Calculated properties

crystal & symmetry & functional & shear elastic modulus [GPa] & Young's modulus [GPa] & experiment \\
\hline
AuLiGe$_{2}$Cl$_{6}$ & P1 & r²SCAN & 3 & 9 & - \\
BaLaOF3 & P4/nmm & r²SCAN & 37 & 97 & - \\
CuScTiBSe2 & P3m1 & r²SCAN & 41 & 109 & - \\
lithium beryllium aluminum sulfide LiBe$_{2}$AlS$_{4}$ & Pna2$_{1}$ & r²SCAN & 41 & 104 & - \\
lithium nickel oxide LiNi$_{4}$O$_{5}$ & C2/m & r²SCAN & 97 & 250 & - \\
CuPt3O4 & Cmmm & r2SCAN+U & 45 & 124 & - \\
hexagonal TiB$_{2}$ & - & r²SCAN & 266 & 596 & shear modulus 238 GPa (typical polycrystalline ceramic, density 4.48 g/cm3), Young's modulus 570 GPa (ceramic, hot-pressed) \\
B19 IrW & - & r²SCAN & 197 & 499 & - \\
GeO2 & I41/amd & PBEsol & 90 & 232 & GeO2 (amorphous, vitreous): Young's modulus 45 GPa (77 K); GeO2 (rutile structure, P42/mnm): shear modulus 150.8 GPa (298 K, isotropic average) \\
lanthanum magnesium nitride La$_{3}$Mg$_{2}$N$_{4}$ & R-3m & PBEsol & 69 & 175 & - \\
yttrium bismuth telluride YBiTe & P4/nmm & r2SCAN+rVV10 & 36 & 91 & - \\
calcium mercury antimonide Ca$_{2}$HgSb$_{2}$ & Cmc2$_{1}$ & r2SCAN+rVV10 & 24 & 61 & - \\
TaNbNi8 & P4/m & r²SCAN & 79 & 213 & - \\
chalcopyrite-type CuPN$_{2}$ & - & r²SCAN & 108 & 279 & - \\
CmO$_{2}$ & Fm-3m & r²SCAN & 51 & 139 & - \\
Ti$_{4}$SiP$_{3}$ & P-6m2 & PBEsol & 57 & 152 & - \\
WYBaRbO$_{6}$ & F-43m & r²SCAN & 83 & 209 & - \\
ScTeS & P-1 & r²SCAN & 18 & 41 & - \\
Zn$_{4}$Cd$_{3}$HgMg$_{4}$As$_{8}$ & C2/c & r²SCAN & 25 & 64 & - \\
cubic BaF2 & Fm-3m & r²SCAN & 26 & 67 & shear modulus 25.1 GPa (frankdicksonite, 298 K), Young's modulus 65.8 GPa \\
BaPdCu intermetallic & P-6m2 & LDA & 23 & 62 & - \\
V$_{4}$RhCr$_{3}$Ca$_{8}$O$_{24}$ & P-1 & r²SCAN & 103 & 262 & - \\
monoclinic ZrO$_{2}$ & - & r2SCAN+rVV10 & 93 & 237 & shear modulus 96 GPa (monoclinic, polycrystal, 298 K), Young's modulus 253 GPa (α) \\
Ca2Nd2TeSe3 & I4/mmm & r²SCAN & 36 & 90 & - \\
sodium lead nickel oxide Na$_{2}$PbNiO$_{4}$ & P4$_{1}$22 & r2SCAN+U & 66 & 166 & - \\
titanium tantalum boride TiTaB$_{2}$ & Amm2 & r²SCAN & 213 & 501 & - \\
rhodium palladium silicide Rh$_{2}$PdSi & Pnma & r²SCAN & 72 & 195 & - \\
columbite-type V$_{2}$CdO$_{6}$ & - & r2SCAN+U & 48 & 129 & - \\
Sr4Ti3TaO12 & Im-3m & r²SCAN & 116 & 288 & - \\
PaBO$_{4}$ & I4$_{1}$/amd & r²SCAN & 83 & 221 & - \\
LiBa2Mg2Ga5N8 & P2/m & r²SCAN & 77 & 191 & - \\
AlBe$_{4}$AsSe$_{4}$ & I-4 & r²SCAN & 51 & 124 & - \\